We ran ωB97M-V/SMD//B3LYP-D4 on the aqueous cleavage of the Sn-O bond of Sn(OH)2F-OSn(OH)3 (a cluster model of SnO2) by HF (3 further explicit waters, etchant at 1 mol/L, a path on which the metal first binds the new group) (remark: this method missed its lab check; includes the metal's uptake of water; the metal may hold too few waters; forms with a further bridge, which can be much lower, were left out) and found that its relative electronic energy of transition state 2 (Sn-O scission and H transfer, separated reactants as zero) is -158.8 kJ mol⁻¹.